First-principles data

Formula & Space group & System & Functional & Remark & Result & measured \\
\hline
NbTi3C4 & Pmmm & -1.2% biaxial strain in the (001) plane & PBE & doubtful: the k-mesh, or the interpolation on it, may be too coarse & density of states within about 0.2 eV of the Fermi level 0.240 states/eV per atom & - \\
WTi4C5 & R-3m & +1% biaxial strain in the (10-10) plane & PBE & - & volume 10.4 Å³/atom & - \\
SrMgFeH6 & F-43m & on the lattice of BaMgFeH6 & PBEsol & - & computed smallest direct gap 1.335 eV & - \\
ordered In0.75Al0.25N & Pm & +2% strain along [100], no Poisson relaxation & r2SCAN & - & electron effective mass 0.09 m_e & - \\
ordered Tl3Ta0.5Nb0.5O4 & Amm2 & - & PBE & - & formation energy -1.58 eV/atom & - \\
ordered Mg0.5Zn0.5Si0.5Ge0.5O3 & R3 & under biaxial strain of +1.5% in the (0001) plane & PBEsol & - & electron effective mass 0.30 m_e & - \\
B8 BaO & - & - & PBEsol & - & lattice constant a 3.746 Å; lattice constant c 6.538 Å; density 6.410 g/cm³; mean distance to the nearest neighbour 2.711 Å & BaO (rock salt, Fm-3m): density = 6.001 g/cm³ (296 K, X-ray density) \\
AuAg2CuIn & R3m & at 2 GPa & PET-MAD-S 1.6 (machine-learned potential) & - & volume 17.2 Å³/atom & - \\
ordered Ge0.5Sn0.5O2 & P-4m2 & - & GW (G0W0@PBE) & - & computed smallest direct gap 1.762 eV & - \\
ordered Ga0.25In0.75N & P3m1 & shear strain of +5.4% between the [11-20] and [0001] directions & SCAN & - & computed smallest direct gap 0.160 eV & - \\
Ge5Se4Te & C2/m & at 0.5 GPa & CHGNet 0.3.0 (machine-learned potential) & doubtful: it relaxed to a cell whose proportions differ from the given one's by over 8% & volume 24.5 Å³/atom & - \\
AuSbTeSe & R3m & - & revPBE & - & volume 26.5 Å³/atom & - \\